Relaxed structures from a DFT study of Fe on Al's site in GaAlAs2 (P-4m2)

They can include metastable forms and reference structures, such as a clean host or a free molecule. Learned potentials proposed many of the starting structures, and made any amorphous part.

A periodic cell (Al11As24FeGa12, charge -1, atomic moments summing to 3.5 μB), relaxed in r2SCAN:
48
Lattice="-4.0142 -8.0284 -5.6691 4.0142 -8.0284 5.6691 -8.0284 4.0142 5.6691" pbc="T T T"
Al -5.996 -6.02 -2.855
Al -2.007 -10.008 -2.813
Fe -2.008 -6.015 -2.826
As -2.012 -12.04 -1.432
As -6.022 -8.02 -1.423
As -2.009 -7.996 -1.43
As -6.01 -4.021 -1.429
As -2.007 -4.038 -1.43
Ga -0.007 -16.033 0.013
Ga -0.008 -12.063 0.009
Ga -8.032 -8.02 -0.002
Ga -3.995 -8.04 -0.003
Ga -0.025 -8.045 -0.005
Ga -8.011 -3.993 0.006
Ga -3.99 -4 -0.004
Ga -0.025 -3.988 -0.002
As 0.036 -14.047 1.434
As -4.017 -10.044 1.43
As 0.008 -10.046 1.426
As -8.035 -6.016 1.422
As -4.016 -6.021 1.42
As 0.001 -6.016 1.408
As -8.065 -2.012 1.434
As -4.022 -1.997 1.431
As 0.002 -1.993 1.434
Al -6.024 -10.039 2.844
Al -1.997 -10.045 2.834
Al -6.023 -6.021 2.833
Al -2.003 -6.018 2.823
Al 1.997 -6.021 2.828
Al -6.049 -2.003 2.821
Al -2.008 -1.996 2.839
Al 2.011 -10.059 2.851
As -6.023 -12.047 4.248
As -6.022 -8.026 4.244
As -2.003 -8.026 4.231
As 2.009 -8.031 4.237
As -6.03 -4.012 4.242
As -2.012 -4.013 4.242
As -6.03 0.001 4.246
Ga -4.003 -8.059 5.674
Ga 0.003 -8.03 5.665
Ga -4.023 -4.018 5.669
Ga 0 -4.015 5.667
As -4.016 -6.029 7.084
As 0 -6.023 7.089
As -4.016 -2.007 7.09
Al -2.01 -6.02 8.505

A periodic cell (Al11As24FeGa12, charge +1), relaxed in r2SCAN:
48
Lattice="-4.0142 -8.0284 -5.6691 4.0142 -8.0284 5.6691 -8.0284 4.0142 5.6691" pbc="T T T"
Al -5.989 -6.013 -2.804
Fe -2.007 -6.018 -2.806
As -2.017 -7.938 -1.529
As -2.027 -4.119 -1.513
As -1.987 -12.044 -1.406
As -6.03 -8.038 -1.444
As -6.054 -3.991 -1.41
Ga -4.024 -8.005 -0.033
Ga -11.998 -4.028 0.01
Ga -8.074 -4.02 0.014
Ga -4.033 -4.041 -0.025
As -3.997 -10.021 1.383
As -0.007 -10.019 1.414
As -8.033 -6.033 1.402
As -4.014 -6.028 1.413
As -0.009 -6.039 1.425
As -4.043 -2.022 1.395
As -0.029 -2.038 1.391
As 0.158 -14.046 1.523
As -8.189 -2.005 1.514
Al -6.01 -10.023 2.802
Al -2.014 -10.023 2.832
Al -10.046 -6.037 2.787
Al -6.029 -6.016 2.818
Al -2.018 -6.03 2.842
Al -6.056 -2.023 2.838
Al -2.033 -2.02 2.82
As -6.017 -12.03 4.219
As -6.016 -8.028 4.225
As -6.016 -4.024 4.239
As -2 -4.018 4.235
As -6.016 -0.004 4.224
As -2.021 -8.039 4.268
As 2.026 -8.035 4.274
Ga -8.035 -3.996 5.626
Ga -8.028 -0.05 5.624
Ga -7.984 -8.011 5.676
Ga -4.047 -8.021 5.675
Ga 0.003 -8.032 5.669
Ga -4.001 -4.012 5.655
Ga 0.006 -4.014 5.659
Ga -4.018 -0.016 5.653
As -3.99 -6.018 7.083
As 0.045 -6.021 7.08
As -4.014 -2.013 7.078
Al -6.005 -6.015 8.468
Al -1.974 -6.023 8.492
Al -6.015 -2.012 8.492

A periodic cell (Al11As24FeGa12, charge +1, atomic moments summing to 2.1 μB), relaxed in r2SCAN with forces of up to 0.21 eV/Å left:
48
Lattice="-4.0142 -8.0284 -5.6691 4.0142 -8.0284 5.6691 -8.0284 4.0142 5.6691" pbc="T T T"
Ga -4.012 -8.019 -5.645
Al -6.054 -6.011 -2.827
As -2.005 -7.969 -1.491
As -2.021 -4.081 -1.484
As -2.004 -12.041 -1.409
As -6.033 -8.033 -1.446
As -6.051 -3.992 -1.414
Ga 0.008 -12.035 0.017
Ga -4.025 -8.009 -0.035
Ga -8.05 -4.009 0.029
Ga -4.029 -4.034 -0.027
As -4.013 -10.022 1.396
As -0.021 -10.023 1.421
As -8.012 -6.033 1.42
As -4.016 -6.028 1.415
As -0.006 -6.034 1.421
As -4.001 -2.014 1.396
As -0.008 -2.026 1.399
As 0.043 -14.036 1.524
As -8.07 -2.007 1.528
Al -6.01 -10.019 2.835
Al -2.027 -10.017 2.835
Al -10.03 -6.035 2.791
Al -6.014 -6.029 2.845
Al -2.015 -6.025 2.834
Fe -10.035 -2.005 2.826
Al -5.987 -2.023 2.835
Al -2.006 -2.02 2.82
As -5.999 -4.024 4.25
As -2.001 -4.017 4.237
As -6.003 -0.004 4.24
As -6.026 -12.019 4.266
As -6.01 -8.034 4.275
As -2.022 -8.03 4.265
As 2 -8.02 4.275
Ga -8.026 -4.002 5.628
Ga -8.027 -0.036 5.624
Ga -4.018 -8.024 5.711
Ga -0.013 -8.02 5.676
Ga -3.994 -4.011 5.667
Ga -0.004 -4.008 5.662
Ga -4.006 -0.017 5.666
As -4.002 -6.009 7.111
As -0.012 -6.009 7.091
As -4.004 -2.013 7.096
Al -6.025 -6 8.473
Al -2.002 -6.01 8.526
Al -6.017 -2.006 8.486

A periodic cell (Al11As24FeGa12, charge +1, atomic moments summing to 3.6 μB), relaxed in r2SCAN:
48
Lattice="-4.0142 -8.0284 -5.6691 4.0142 -8.0284 5.6691 -8.0284 4.0142 5.6691" pbc="T T T"
Al -6.019 -6.021 -2.837
Fe -2.006 -6.016 -2.824
As -2.007 -12.034 -1.417
As -6.026 -8.025 -1.422
As -2.011 -7.99 -1.421
As -6.028 -4.008 -1.42
As -2.012 -4.043 -1.415
Ga -4.027 -8.023 0.005
Ga -8.034 -4.019 -0.01
Ga -4.028 -4.02 0.002
As -4.01 -10.039 1.416
As -0.004 -10.038 1.42
As -8.026 -6.02 1.42
As -4.022 -6.022 1.435
As -0.001 -6.021 1.439
As -4.022 -2.003 1.422
As -0.013 -1.999 1.422
As 0.037 -14.045 1.459
As -8.074 -2.008 1.458
Al -6.016 -10.031 2.825
Al -2.007 -10.033 2.83
Al -10.034 -6.007 2.807
Al -6.027 -6.017 2.84
Al -2.014 -6.019 2.84
Al -6.032 -2.013 2.834
Al -2.017 -2.007 2.837
As -6.021 -12.041 4.24
As -6.022 -8.031 4.244
As -2.008 -8.034 4.249
As -2.009 -4.013 4.246
As -6.018 0.003 4.246
As 2.008 -8.033 4.256
As -6.02 -4.015 4.254
Ga -8.018 -12.04 5.659
Ga -8.021 -8.024 5.661
Ga -4.017 -8.029 5.656
Ga -0.002 -8.03 5.665
Ga -8.02 -4.002 5.667
Ga -4.01 -4.01 5.665
Ga -0.003 -4.012 5.66
Ga -8.015 -0.01 5.666
Ga -4.015 -0.005 5.662
As -4.005 -6.026 7.087
As 0.008 -6.02 7.086
As -4.011 -2.008 7.093
Al -6.014 -6.029 8.476
Al -1.998 -6.024 8.496
Al -6.015 -2.004 8.492

A periodic cell (Al11As24FeGa12, charge -3, atomic moments summing to 2.2 μB), relaxed in r2SCAN with forces of up to 0.17 eV/Å left:
48
Lattice="-4.0142 -8.0284 -5.6691 4.0142 -8.0284 5.6691 -8.0284 4.0142 5.6691" pbc="T T T"
Al -5.992 -6.022 -2.858
Al -2.011 -9.966 -2.772
As -1.991 -7.879 -1.522
As -1.988 -4.159 -1.526
As -2.02 -12.034 -1.433
As -6.003 -8.013 -1.403
As -5.993 -4.03 -1.42
Ga -0.018 -16.021 0.031
Ga -0.023 -12.097 0.035
Ga -4.015 -12.048 0.016
Ga -0.078 -8.059 -0.026
Ga -8.029 -8.005 0.003
Ga -3.914 -8.039 -0.025
Ga -7.987 -3.962 0.035
Ga -3.914 -3.998 -0.041
Ga -0.079 -3.975 -0.018
As 0.001 -10.07 1.428
As -4.023 -10.048 1.443
As -8.035 -6.011 1.443
As -4.015 -6.013 1.415
As 0.006 -6.018 1.39
As -4.004 -1.992 1.433
As 0.016 -1.976 1.44
As 0.029 -14.061 1.451
As -8.093 -2.009 1.492
Fe -10.07 -2.004 2.745
Al -1.996 -10.065 2.839
Al -6.009 -6.016 2.841
Al -1.994 -6.014 2.809
Al 1.979 -6.018 2.831
Al -6.047 -1.989 2.806
Al -1.994 -1.97 2.838
Al 1.986 -10.105 2.886
Al -6.022 -10.044 2.863
As -1.998 -8.023 4.22
As 2.005 -8.037 4.224
As -6.036 -3.999 4.244
As -2.009 -4.004 4.242
As -6.022 -12.052 4.267
As -6.027 -8.024 4.255
As -6.037 0.002 4.257
Ga -3.99 -8.094 5.696
Ga 0.008 -8.03 5.667
Ga -4.032 -4.022 5.672
As -4.039 -6.032 7.091
As -0.02 -6.03 7.103
As -4.016 -2.003 7.099
Al -2.033 -6.023 8.516

A periodic cell (Al11As24FeGa12, charge -2, atomic moments summing to 2.8 μB), relaxed in r2SCAN with forces of up to 0.11 eV/Å left:
48
Lattice="-4.0142 -8.0284 -5.6691 4.0142 -8.0284 5.6691 -8.0284 4.0142 5.6691" pbc="T T T"
Al -5.992 -6.018 -2.868
Al -2.009 -10.005 -2.794
Fe -2.007 -6.018 -2.835
As -2.007 -7.97 -1.471
As -1.998 -4.068 -1.474
As -2.013 -12.046 -1.431
As -6.014 -8.014 -1.417
As -6.001 -4.024 -1.429
Ga -0.015 -16.014 0.03
Ga -0.016 -12.101 0.032
Ga -0.056 -8.057 -0.019
Ga -8.03 -8.012 -0.002
Ga -3.958 -8.042 -0.015
Ga -7.998 -3.965 0.021
Ga -3.954 -4 -0.024
Ga -0.052 -3.978 -0.017
As 0.008 -10.057 1.423
As -4.02 -10.045 1.435
As -8.036 -6.01 1.425
As -4.018 -6.019 1.417
As -0.003 -6.016 1.395
As -4.012 -1.999 1.429
As 0.009 -1.991 1.432
As 0.058 -14.06 1.473
As -8.085 -2.008 1.471
Al -1.992 -10.051 2.834
Al -6.021 -6.021 2.835
Al -2.001 -6.016 2.816
Al 1.986 -6.019 2.825
Al -6.048 -1.998 2.805
Al -1.999 -1.985 2.837
Al 2.002 -10.063 2.869
Al -6.024 -10.04 2.853
As -2.001 -8.022 4.225
As 2.009 -8.024 4.232
As -6.036 -4.006 4.241
As -2.014 -4.009 4.241
As -6.032 0.001 4.248
As -6.024 -12.046 4.258
As -6.028 -8.025 4.251
Ga -3.997 -8.082 5.686
Ga 0.005 -8.03 5.662
Ga -4.031 -4.022 5.67
Ga 0 -4.016 5.67
As -4.026 -6.031 7.085
As -0.013 -6.025 7.093
As -4.016 -2.005 7.091
Al -2.023 -6.017 8.511

A periodic cell (Al11As24FeGa12, atomic moments summing to 4.2 μB), relaxed in r2SCAN:
48
Lattice="-4.0142 -8.0284 -5.6691 4.0142 -8.0284 5.6691 -8.0284 4.0142 5.6691" pbc="T T T"
Al -6.017 -6.019 -2.829
Fe -2.006 -6.016 -2.828
As -2.009 -12.044 -1.422
As -6.023 -8.028 -1.423
As -2.01 -8.012 -1.44
As -6.025 -4.008 -1.42
As -2.009 -4.023 -1.436
Ga 0.002 -12.041 0.004
Ga -4.012 -8.03 0.001
Ga -0.006 -8.031 -0.006
Ga -12.037 -4.007 0.005
Ga -8.033 -4.017 0.004
Ga -4.012 -4.013 -0.001
Ga -0.003 -4.011 -0.002
As 0.024 -14.045 1.444
As -4.014 -10.038 1.417
As 0 -10.036 1.425
As -8.027 -6.025 1.42
As -4.013 -6.023 1.422
As -0.004 -6.022 1.42
As -8.058 -2.008 1.438
As -4.02 -2.005 1.42
As -0.006 -2.002 1.424
Al -6.021 -10.032 2.832
Al -2.008 -10.035 2.835
Al -10.034 -6.018 2.83
Al -6.021 -6.022 2.836
Al -2.008 -6.021 2.836
Al -6.031 -2.009 2.834
Al -2.013 -2.004 2.838
As -6.023 -12.039 4.241
As -6.021 -8.029 4.244
As -2.008 -8.031 4.246
As -6.024 -4.016 4.244
As -2.011 -4.013 4.242
As -6.024 0.001 4.242
As 2.008 -8.023 4.251
Ga -4.015 -8.03 5.671
Ga 0 -8.028 5.671
Ga -4.016 -4.013 5.669
Ga -0.004 -4.015 5.666
Ga -4.017 -0.001 5.666
As -4.006 -6.02 7.088
As 0.006 -6.02 7.088
As -4.014 -2.007 7.088
Al -6.014 -6.019 8.5
Al -2 -6.02 8.505
Al -6.022 -2.005 8.496

A periodic cell (Al23As48FeGa24, charge +1, atomic moments summing to 3.6 μB), relaxed in r2SCAN:
96
Lattice="8.0284 0 -11.3381 4.0142 12.0426 -5.6691 8.0284 4.0142 11.3381" pbc="T T T"
As 10.026 8.021 -12.767
As 10.034 12.042 -12.774
As 14.071 12.056 -12.787
Ga 12.028 8.033 -11.35
Ga 12.035 12.073 -11.361
As 8.068 1.997 -9.905
As 8.029 6.019 -9.924
As 12.042 6.021 -9.911
As 8.027 10.037 -9.927
As 12.057 10.047 -9.937
As 16.067 14.06 -9.916
Fe 10.045 1.998 -8.518
Al 10.025 6.021 -8.507
Al 10.031 10.048 -8.517
Al 14.055 10.041 -8.506
Al 14.056 14.049 -8.505
As 6.025 4.013 -7.102
As 10.046 3.965 -7.122
As 6.017 8.03 -7.1
As 10.044 8.033 -7.098
As 14.052 8.029 -7.1
As 6.018 12.045 -7.095
As 14.054 12.045 -7.093
As 10.043 12.052 -7.092
Ga 8.026 4.024 -5.686
Ga 12.038 4.021 -5.671
Ga 8.021 8.029 -5.684
Ga 12.048 8.027 -5.675
Ga 8.02 12.028 -5.68
Ga 12.049 12.039 -5.67
Ga 16.059 12.038 -5.671
As 4.016 2.013 -4.268
As 8.037 2.021 -4.256
As 4.014 6.022 -4.254
As 8.029 6.022 -4.25
As 4.015 10.036 -4.252
As 8.037 10.029 -4.251
As 12.047 10.032 -4.251
As 16.058 10.034 -4.251
As 12.037 14.049 -4.257
As 16.05 14.048 -4.255
As 12.044 6.028 -4.248
Al 6.021 10.027 -2.851
Al 6.014 2.01 -2.846
Al 6.011 6.02 -2.834
Al 10.037 6.015 -2.837
Al 14.056 6.017 -2.843
Al 10.042 10.031 -2.838
Al 14.053 10.028 -2.838
Al 14.046 14.046 -2.839
Al 18.058 14.047 -2.846
As 1.999 3.998 -1.425
As 6.018 4.002 -1.406
As 10.038 4.01 -1.423
As 14.046 4.016 -1.426
As 6.023 8.024 -1.409
As 10.044 8.023 -1.43
As 14.043 8.017 -1.424
As 10.039 12.038 -1.425
As 14.043 12.036 -1.43
Ga 3.99 4.021 0.003
Ga 8.034 4.018 0.002
Ga 12.044 4.014 -0.003
Ga 8.041 8.028 -0.009
Ga 12.041 8.03 0
Ga 16.048 8.032 -0.005
Ga 12.044 12.044 -0.003
Ga 16.046 12.046 -0.01
Ga 8.041 12.057 0.001
As 4.002 1.985 1.436
As 8.034 6.026 1.418
As 12.049 6.022 1.413
As 8.028 10.035 1.411
As 12.046 10.039 1.415
As 12.045 14.056 1.41
Al 6.024 2.008 2.841
Al 6.029 6.021 2.832
Al 10.043 6.024 2.828
Al 14.056 6.026 2.82
Al 10.04 10.042 2.826
Al 14.048 10.038 2.828
Al 10.047 14.049 2.834
Al 14.047 14.052 2.826
As 6.015 4.015 4.25
As 10.032 4.013 4.235
As 10.03 8.033 4.235
As 10.035 12.043 4.242
Ga 8.03 4.02 5.66
Ga 12.034 4.015 5.655
Ga 8.028 8.032 5.662
Ga 12.038 8.037 5.653
Ga 12.038 12.043 5.662
Ga 12.039 16.053 5.661
As 8.029 6.026 7.078
Al 10.035 6.014 8.486
Al 10.033 10.029 8.497

A periodic cell (Al23As48FeGa24, charge -2, atomic moments summing to 2.8 μB), relaxed in r2SCAN:
96
Lattice="8.0284 0 -11.3381 4.0142 12.0426 -5.6691 8.0284 4.0142 11.3381" pbc="T T T"
Al 10.057 10.042 -14.168
As 10.042 8.027 -12.757
As 10.053 12.049 -12.757
As 14.052 12.094 -12.811
Ga 12.108 12.024 -11.363
Ga 8.017 0.054 -11.308
Ga 8.018 3.962 -11.307
Ga 8.037 8.013 -11.325
Ga 12.05 8.012 -11.322
Ga 8.051 12.042 -11.341
As 8.08 2.01 -9.864
As 8.043 6.014 -9.907
As 12.034 6.009 -9.913
As 8.033 10.036 -9.91
As 12.044 10.025 -9.908
As 16.054 14.046 -9.937
Al 6.052 2.003 -8.538
Fe 10.043 2.007 -8.507
Al 6.037 6.009 -8.497
Al 10.041 5.991 -8.463
Al 6.024 10.048 -8.49
Al 10.048 10.032 -8.499
Al 14.049 10.023 -8.5
As 6.036 4.004 -7.087
As 10.038 3.963 -7.135
As 6.026 8.028 -7.088
As 10.032 8.035 -7.09
As 14.05 8.019 -7.083
As 6.026 12.045 -7.072
As 10.039 12.045 -7.107
As 14.052 12.044 -7.094
Ga 4.037 4.011 -5.667
Ga 8.089 4.025 -5.692
Ga 11.987 4.031 -5.693
Ga 4.021 8.042 -5.657
Ga 8.036 8.043 -5.654
Ga 12.034 8.029 -5.665
Ga 12.037 12.048 -5.68
Ga 16.06 12.042 -5.674
Ga 8.051 12.098 -5.639
As 8.039 2.007 -4.262
As 4.022 2.007 -4.239
As 4.02 6.025 -4.241
As 8.027 6.031 -4.243
As 12.047 6.032 -4.235
As 4.031 10.049 -4.242
As 12.037 10.046 -4.247
As 16.062 10.042 -4.238
As 8.022 10.053 -4.242
As 12.059 14.052 -4.245
As 16.071 14.052 -4.243
Al 10.042 2.006 -2.854
Al 2.017 2.004 -2.815
Al 6.049 2.005 -2.847
Al 2.016 6.004 -2.817
Al 6.035 6.018 -2.83
Al 10.033 6.026 -2.835
Al 14.045 6.025 -2.827
Al 10.023 10.047 -2.833
Al 14.042 10.035 -2.836
Al 6.028 10.061 -2.792
Al 14.06 14.049 -2.835
As 2.012 4.009 -1.403
As 6.029 4.011 -1.436
As 10.036 4.011 -1.425
As 14.05 4.006 -1.43
As 6.017 8.019 -1.42
As 10.031 8.034 -1.419
As 14.046 8.038 -1.423
As 14.053 12.043 -1.416
As 10.022 12.052 -1.419
Ga 4.038 3.957 0.027
Ga 8.026 4.009 -0.007
Ga 12.045 4.018 -0.008
Ga 8.019 8.024 0.004
Ga 12.039 8.028 -0.001
Ga 7.968 12.019 -0.027
Ga 12.026 12.041 -0.009
As 8.019 6.018 1.429
As 12.035 6.023 1.426
As 8.035 10.026 1.44
As 12.049 10.04 1.431
As 12.043 14.048 1.428
As 3.971 2.009 1.472
Al 5.998 2.003 2.798
Al 6.005 6.005 2.838
Al 10.03 6.014 2.832
Al 10.039 10.022 2.842
Al 10.014 14.049 2.819
As 6.009 4.002 4.249
As 10.044 12.042 4.245
As 10.038 4.012 4.258
As 10.043 8.017 4.261
Ga 8.012 4.013 5.664
Ga 8.028 8.025 5.678
As 8.035 6.02 7.103

A periodic cell (Al23As48FeGa24, charge -1, atomic moments summing to 3.5 μB), relaxed in r2SCAN:
96
Lattice="8.0284 0 -11.3381 4.0142 12.0426 -5.6691 8.0284 4.0142 11.3381" pbc="T T T"
Al 10.047 10.042 -14.168
As 10.042 8.03 -12.756
As 10.054 12.048 -12.756
As 14.053 12.071 -12.769
Ga 8.034 8.019 -11.33
Ga 12.048 8.021 -11.325
Ga 8.043 12.043 -11.344
Ga 12.081 12.029 -11.34
As 8.061 2.008 -9.904
As 8.036 6.01 -9.915
As 12.038 6.008 -9.915
As 8.029 10.036 -9.918
As 12.042 10.027 -9.905
As 16.058 14.048 -9.921
Al 6.052 2.009 -8.519
Fe 10.041 2.008 -8.503
Al 6.033 6.02 -8.499
Al 10.037 5.998 -8.481
Al 6.023 10.043 -8.5
Al 10.037 10.03 -8.502
Al 14.053 10.028 -8.5
As 6.04 4.012 -7.088
As 10.039 3.987 -7.101
As 6.025 8.032 -7.088
As 10.033 8.028 -7.089
As 14.047 8.024 -7.084
As 6.024 12.043 -7.085
As 10.04 12.04 -7.102
As 14.055 12.043 -7.093
Ga 4.033 4.012 -5.67
Ga 8.067 4.028 -5.672
Ga 12.014 4.025 -5.674
Ga 4.019 8.041 -5.66
Ga 8.032 8.038 -5.658
Ga 12.035 8.025 -5.663
Ga 16.059 12.041 -5.668
Ga 8.043 12.074 -5.661
Ga 12.041 12.052 -5.677
As 8.032 2.008 -4.254
As 12.037 10.044 -4.253
As 4.021 2.005 -4.245
As 4.017 6.023 -4.249
As 8.027 6.031 -4.237
As 12.047 6.024 -4.235
As 8.025 10.05 -4.246
As 16.06 10.034 -4.244
As 4.022 10.051 -4.245
As 12.044 14.05 -4.241
As 16.066 14.054 -4.248
Al 2.014 2.007 -2.826
Al 6.035 2.009 -2.839
Al 10.037 2.009 -2.843
Al 2.013 6.017 -2.827
Al 6.024 6.029 -2.832
Al 10.035 6.03 -2.829
Al 14.05 6.028 -2.828
Al 10.029 10.044 -2.834
Al 14.044 10.042 -2.841
Al 6.024 10.062 -2.813
Al 14.056 14.049 -2.837
As 2.008 4.016 -1.416
As 6.025 4.02 -1.431
As 10.036 4.016 -1.423
As 14.049 4.009 -1.432
As 6.019 8.033 -1.42
As 10.03 8.036 -1.416
As 14.047 8.041 -1.427
As 10.024 12.048 -1.418
As 14.052 12.043 -1.418
Ga 4.026 3.984 0.008
Ga 8.025 4.01 -0.003
Ga 12.046 4.022 -0.005
Ga 16.048 4.047 0.007
Ga 8.021 8.026 0.008
Ga 12.042 8.027 0
Ga 16.046 7.999 0.009
Ga 7.997 12.031 -0.003
Ga 12.033 12.04 -0.005
As 3.989 2.007 1.432
As 8.027 6.016 1.426
As 12.047 6.023 1.429
As 8.038 10.03 1.436
As 12.049 10.035 1.425
As 12.045 14.05 1.418
Al 5.997 2.007 2.817
Al 6.014 6.015 2.837
Al 10.037 6.021 2.836
Al 10.043 10.033 2.843
Al 10.031 14.048 2.825
As 6.011 4.01 4.248
As 10.04 4.013 4.249
As 10.043 8.027 4.256
As 10.04 12.046 4.251
Ga 8.021 4.017 5.661
Ga 8.029 8.024 5.673
As 8.032 6.018 7.097

A periodic cell (Al23As48FeGa24, atomic moments summing to 4.2 μB), relaxed in r2SCAN:
96
Lattice="8.0284 0 -11.3381 4.0142 12.0426 -5.6691 8.0284 4.0142 11.3381" pbc="T T T"
Al 10.036 10.037 -14.171
As 10.035 8.029 -12.758
As 10.037 12.044 -12.759
As 14.049 12.063 -12.772
Ga 8.031 4.013 -11.336
Ga 8.028 8.027 -11.335
Ga 12.043 8.03 -11.339
Ga 12.045 12.044 -11.34
As 8.052 2.009 -9.904
As 8.031 6.019 -9.913
As 12.046 6.019 -9.919
As 8.031 10.036 -9.916
As 12.045 10.036 -9.916
As 16.059 14.049 -9.919
Al 6.032 2.008 -8.504
Fe 10.037 2.01 -8.501
Al 6.023 6.023 -8.504
Al 10.04 6.016 -8.502
Al 6.022 10.036 -8.505
Al 10.037 10.033 -8.503
Al 14.051 10.036 -8.503
As 6.025 4.017 -7.092
As 10.035 3.998 -7.101
As 6.02 8.031 -7.091
As 10.034 8.026 -7.087
As 14.052 8.029 -7.09
As 6.021 12.044 -7.093
As 10.035 12.041 -7.09
As 14.052 12.044 -7.091
Ga 4.014 0 -5.669
Ga 4.016 4.015 -5.671
Ga 8.031 4.011 -5.67
Ga 12.04 4.015 -5.672
Ga 4.014 8.031 -5.666
Ga 8.026 8.033 -5.668
Ga 12.043 8.028 -5.669
Ga 8.025 12.046 -5.666
Ga 12.043 12.045 -5.671
Ga 16.057 12.041 -5.669
As 4.018 2.008 -4.247
As 8.03 2.006 -4.244
As 4.017 6.02 -4.247
As 8.034 6.023 -4.249
As 12.043 6.022 -4.247
As 4.014 10.038 -4.244
As 8.033 10.038 -4.245
As 12.044 10.037 -4.248
As 16.057 10.036 -4.246
As 12.043 14.049 -4.247
As 16.058 14.05 -4.247
Al 2.01 2.009 -2.835
Al 6.023 2.008 -2.832
Al 10.039 2.008 -2.835
Al 2.009 6.023 -2.834
Al 6.024 6.024 -2.837
Al 10.038 6.023 -2.832
Al 14.052 6.02 -2.833
Al 6.024 10.043 -2.833
Al 10.039 10.037 -2.833
Al 14.051 10.037 -2.834
Al 14.051 14.05 -2.834
As 2.01 4.016 -1.422
As 6.022 4.018 -1.422
As 10.036 4.015 -1.421
As 14.053 4.015 -1.419
As 6.022 8.031 -1.422
As 10.035 8.03 -1.42
As 14.05 8.029 -1.421
As 10.034 12.044 -1.422
As 14.05 12.043 -1.421
Ga 0.004 0.003 0.005
Ga 4.014 4.007 0.003
Ga 8.028 4.014 0.001
Ga 12.044 4.015 0
Ga 8.027 8.026 0.002
Ga 12.042 8.028 0.001
Ga 8.024 12.042 -0.004
Ga 12.04 12.041 -0.001
As 3.994 2.005 1.436
As 8.031 6.02 1.424
As 12.048 6.021 1.423
As 8.029 10.034 1.423
As 12.043 10.036 1.422
As 12.042 14.05 1.421
Al 6.016 2.008 2.832
Al 6.022 6.022 2.835
Al 10.04 6.023 2.836
Al 10.037 10.038 2.836
Al 10.036 14.051 2.834
As 6.021 4.015 4.246
As 10.035 4.015 4.247
As 10.036 8.031 4.247
As 10.037 12.045 4.249
Ga 8.027 4.015 5.668
Ga 8.029 8.028 5.671
As 8.03 6.02 7.092

A periodic cell (Al23As48FeGa24, charge -2, atomic moments summing to 2.7 μB), relaxed in r2SCAN:
96
Lattice="8.0284 0 -11.3381 4.0142 12.0426 -5.6691 8.0284 4.0142 11.3381" pbc="T T T"
Al 10.056 10.041 -14.165
As 10.056 12.05 -12.759
As 14.052 12.089 -12.814
As 10.045 8.027 -12.749
Ga 12.108 12.024 -11.365
Ga 8.015 0.055 -11.311
Ga 8.019 3.958 -11.305
Ga 8.037 8.012 -11.322
Ga 12.055 8.01 -11.315
Ga 8.053 12.042 -11.342
As 8.082 2.004 -9.865
As 8.04 6.006 -9.91
As 12.033 5.999 -9.912
As 8.03 10.035 -9.913
As 12.042 10.027 -9.909
As 16.053 14.045 -9.933
Al 6.053 2.007 -8.538
Fe 10.04 2.006 -8.504
Al 6.037 6.017 -8.495
Al 10.038 5.996 -8.462
Al 6.023 10.049 -8.49
Al 10.044 10.038 -8.501
Al 14.053 10.021 -8.504
As 6.042 4.006 -7.09
As 10.037 3.964 -7.143
As 6.029 8.032 -7.083
As 10.033 8.04 -7.09
As 14.044 8.021 -7.079
As 6.024 12.044 -7.072
As 10.042 12.043 -7.102
As 14.058 12.039 -7.099
Ga 4.042 4.008 -5.668
Ga 8.094 4.03 -5.694
Ga 11.982 4.025 -5.695
Ga 4.021 8.043 -5.655
Ga 12.029 8.024 -5.657
Ga 16.059 12.04 -5.668
Ga 12.044 12.055 -5.682
Ga 8.039 8.044 -5.65
Ga 8.049 12.1 -5.641
As 8.036 2.005 -4.271
As 12.038 10.049 -4.253
As 4.025 2.003 -4.239
As 4.016 6.02 -4.245
As 8.027 6.029 -4.241
As 12.048 6.02 -4.236
As 4.027 10.05 -4.244
As 16.062 10.031 -4.24
As 8.022 10.054 -4.245
As 12.056 14.049 -4.238
As 16.075 14.055 -4.248
Al 10.035 2.006 -2.855
Al 2.017 2.005 -2.813
Al 6.05 2.006 -2.842
Al 2.015 6.009 -2.816
Al 6.03 6.021 -2.832
Al 10.035 6.033 -2.834
Al 14.044 6.028 -2.823
Al 10.025 10.048 -2.835
Al 14.041 10.041 -2.836
Al 6.026 10.06 -2.797
Al 14.065 14.048 -2.836
As 2.011 4.011 -1.402
As 6.026 4.015 -1.434
As 10.036 4.015 -1.43
As 14.049 4.004 -1.434
As 6.018 8.019 -1.42
As 10.025 8.038 -1.415
As 14.05 8.043 -1.422
As 10.023 12.049 -1.418
As 14.053 12.044 -1.413
Ga 4.036 3.952 0.028
Ga 8.026 4.002 -0.008
Ga 12.045 4.023 -0.012
Ga 8.015 8.023 0.01
Ga 12.039 8.023 -0.003
Ga 7.968 12.026 -0.027
Ga 12.027 12.038 -0.004
As 8.019 6.008 1.425
As 12.033 6.02 1.43
As 8.039 10.03 1.434
As 12.05 10.03 1.428
As 12.045 14.05 1.422
As 3.968 2.005 1.474
Al 5.995 2.006 2.803
Al 6.007 6.009 2.839
Al 10.027 6.018 2.836
Al 10.04 10.029 2.843
Al 10.019 14.047 2.818
As 6.007 4.006 4.251
As 10.042 4.011 4.254
As 10.047 8.024 4.26
As 10.041 12.044 4.251
Ga 8.014 4.017 5.661
Ga 8.029 8.019 5.676
As 8.033 6.016 7.105
